Simulation summary

crystal; symmetry; case; theory; remark; substitution energy [eV]
Ge2Si; C2221; Bi substituting for Ge (site 2 of 3), 1 in 32; vdW-DF; doubtful: it includes the strain energy of another functional's geometry; 1.10
orthorhombic Pb₅CdS₃Se₃; Pmm2, No. 25; I_S (site 1 of 3), 1 out of 6; r2SCAN+SOC; doubtful: it includes the strain energy of another functional's geometry; 0.53
B2 PdCu; Pm3̄m, No. 221; Cd_Cu, 1 out of 16; r2SCAN+SOC; -; -0.65
monoclinic TaNb₂N₃; P2₁/m, No. 11; H_N (next to 2 Nb and 4 Ta), 1 out of 12; WC; doubtful: it includes the strain energy of another functional's geometry; 3.54